First-principles data

HSE06 predicts that Ba4InPu3O12 (Im-3m) has a theoretical energy gap of 0.0 eV.
r2SCAN gives Al3AgSc6 (P21/m) a theoretical energy gap of 0.0 eV.